First-principles data

formula; case; method; result
Si(100)-(2×1), with one F on each dimer atom; "etch step (*Si)2(*SiF)GeF + HF(g) → (*Si)2GeF2 + *SiHF (HF breaking the Ge-Si dimer bond; Ge in place of the reacting Si atom), 1.18 nm² cell"; r²SCAN+rVV10; "d(Ge–F) of the new bond in the product 1.73 Å; d(Si–H) of the new bond in the product 1.48 Å"
Ge(100)-(2×1), with one H on each dimer atom; etch step (*Ge)2(*GeH)GeF + HF(g) → (*Ge)(*GeH)GeF2 + *GeH (HF breaking the Ge-Ge back bond), 1.28 nm² cell; r²SCAN+rVV10; "newly formed Ge–F bond distance in the product state 1.75 Å; newly formed Ge–H bond distance in the product state 1.54 Å"